DFT results

[LDA] tetragonal Cu15Al4 (P4/mmm), point defect Zn_{Al} (site 2 of 2), 12.5% Zn: DOS within ~0.4 eV of EF = 0.306 states/eV per atom